Simulation summary

According to r2SCAN+rVV10, Pt_4 cluster on β-Si3N4(10-10) with 4.5 NH2 and 4.5 NH groups per nm² (lowest form found, unreacted with the surface) (remark: this method missed its lab check; rests on an intact structure that is metastable against reacting with the surface; the flat form isn't level) has a formation energy per atom with respect to bulk metal of 1.96 eV, an average binding energy per atom of the supported cluster, free-atom reference (positive = bound) of 4.15 eV and an energy cost of dividing into two surface-bound clusters with 2 and 2 atoms of 2.99 eV.